First-principles data

Formula, Symmetry, System, Functional, Remark, "Change in the relaxed work of separation per Zr atom (its segregation energy from the crystal to the new surface, negative if it embrittles) [eV]", Relative change in the relaxed work of separation (from the pure crystal's) [%]
Ru, No. 194, "(0001) cleavage through a layer of substitutional Zr on Ru sites, 3.95 Zr atoms/nm² (1 per 4 primitive surface cells), charge-neutral supercell, cleaved between atomic layers 2.13 Å apart", RPBE on rescaled r²SCAN geometries, the same calculation in r2SCAN missed its lab check, -0.84, -10.7